First-principles data

Within r2SCAN meta-GGA, Hf2S4Sr (Cmcm, no. 63) is found to have an ε1 at 633 nm of 5.0 and a dielectric loss factor ε″ at 633 nm wavelength of 4.1.